{"compound": "ZrSeTe", "system": "sheet, under -2% of biaxial strain in its plane", "method": "PBE", "length of lattice vector a [angstrom]": 3.802, "vertical height h between the lowest and highest atoms [angstrom]": 3.448}
{"compound": "cristobalite-like GeSe2", "space_group": "I-42d, tetragonal", "system": "aluminum-on-germanium substitution (AlGe), x_Al = 25%", "method": "PBEsol", "length of lattice vector a [angstrom]": 5.560, "unit cell dimension c [angstrom]": 9.852, "⟨d_NN⟩ (dopant site, 4-fold coordination) [angstrom]": 2.403, "lattice volume change on a per-atom basis [%]": -4.842}
{"compound": "GaS", "system": "cadmium-on-gallium substitution (CdGa) in a sheet, on 1 of 18 sublattice sites", "method": "PBEsol", "length of lattice vector a [angstrom]": 3.619, "vertical height h between the lowest and highest atoms [angstrom]": 4.670, "⟨d_NN⟩ (dopant site, 4-fold coordination) [angstrom]": 2.516, "change in the in-plane area per atom [%]": 1.732}
{"compound": "Nb3Co8", "space_group": "C2/m", "method": "PBE", "length of lattice vector a [angstrom]": 8.290, "lattice constant b [angstrom]": 3.637, "unit cell dimension c [angstrom]": 9.418, "density [g/cm³]": 9.089, "mean nearest-neighbour (NN) spacing [angstrom]": 2.536, "lattice parameter β (conventional cell) [deg]": 105.1}